Calculated properties

Compound  Symmetry  Functional  Calculated lowest direct bandgap [eV]
trigonal ordered In0.5Al0.5BN2  P3m1  optB88-vdW  0.646